Q: What does r²SCAN+rVV10 give for rubidium magnesium telluride (Rb2MgTe2) [#72]?
A: The formation energy is -1.25 eV per atom.

Q: What does r²SCAN give for CaNi2As2 [P-3m1]?
A: The formation energy is -0.67 eV per atom.

Q: What does r²SCAN give for intermetallic VNi4Zn3 [#123]?
A: The formation energy is -0.23 eV per atom.

Q: What does r²SCAN give for Cs3AgTe2O8 [P-3m1]?
A: The formation energy is -1.27 eV per atom.

Q: What does r²SCAN+rVV10 give for cesium potassium mercury bromide (CsK2HgBr5) [#71]?
A: The formation energy is -1.50 eV per atom.

Q: What does r²SCAN+rVV10 give for Eu2SBr2 [R-3m]?
A: The formation energy is -2.34 eV per atom.

Task: estimate the r²SCAN+U result for bismuth cobalt iron oxide (Bi5CoFe4O15) [#1].
Answer: formation energy -1.47 eV per atom

Task: estimate the r²SCAN result for ZnTi(SO4)3 [#161].
Answer: formation energy -1.78 eV per atom

Q: What does r²SCAN give for intermetallic ZrNb2W [#123]?
A: The formation energy is 0.07 eV per atom.

Q: What does r²SCAN+rVV10 give for potassium thallium bismuth selenide (K3TlBi2Se6) [#12]?
A: The formation energy is -0.85 eV per atom.

Q: What does r²SCAN give for La6Ir2PtN [P21/c]?
A: The formation energy is -0.91 eV per atom.

Q: What does r²SCAN give for intermetallic La4ScZn5 [#123]?
A: The formation energy is -0.32 eV per atom.

Q: What does r²SCAN give for palladium gold germanide (PdAuGe2) [#164]?
A: The formation energy is -0.12 eV per atom.

Task: estimate the r²SCAN result for intermetallic Ca5Rh2 [#15].
Answer: formation energy -0.33 eV per atom

Task: estimate the r²SCAN result for tantalum rhodium nitride (Ta4Rh2N) [#227].
Answer: formation energy -0.73 eV per atom

Task: estimate the r²SCAN result for CaMgPd5P2 [P4/mmm].
Answer: formation energy -0.85 eV per atom

Task: estimate the r²SCAN result for intermetallic CaMgAuIn [#12].
Answer: formation energy -0.60 eV per atom

Q: What does r²SCAN give for YAg2Sn [Pmmn]?
A: The formation energy is -0.40 eV per atom.

Q: What does r²SCAN+rVV10 give for CsNb2PS10 [#7]?
A: The formation energy is -0.88 eV per atom.

Q: What does r²SCAN+rVV10 give for mercury indium selenide (Hg3In2Se6) [#146]?
A: The formation energy is -0.44 eV per atom.

Task: estimate the r²SCAN result for intermetallic NiPt3Ga [#63].
Answer: formation energy -0.40 eV per atom

Q: What does r²SCAN give for barium gallium tin germanide (Ba3Ga2SnGe) [#44]?
A: The formation energy is -0.70 eV per atom.

Q: What does r²SCAN+rVV10 give for potassium barium strontium bromide (K2BaSrBr6) [#14]?
A: The formation energy is -2.24 eV per atom.

Q: What does r²SCAN+rVV10 give for C15H15FN2O3 [#2]?
A: The formation energy is -0.29 eV per atom.

Task: estimate the r²SCAN result for Mg3HfZr [P63mc].
Answer: formation energy 0.09 eV per atom

Q: What does r²SCAN give for ZrNi4Ga2Al [R-3m]?
A: The formation energy is -0.50 eV per atom.

Q: What does r²SCAN+rVV10 give for CdGa2Te2Se2 [C2]?
A: The formation energy is -0.58 eV per atom.

Q: What does r²SCAN give for intermetallic AgGa4Bi [#12]?
A: The formation energy is 0.10 eV per atom.

Q: What does r²SCAN+rVV10 give for AuGe2Te2 [C2/c]?
A: The formation energy is 0.05 eV per atom.

Q: What does r²SCAN+rVV10 give for TaP4S6Cl5 [P-1]?
A: The formation energy is -0.75 eV per atom.

Q: What does r²SCAN+rVV10 give for Hf4BTe5 [#12]?
A: The formation energy is -0.88 eV per atom.

Q: What does r²SCAN give for Na3BP2O8 [#15]?
A: The formation energy is -2.47 eV per atom.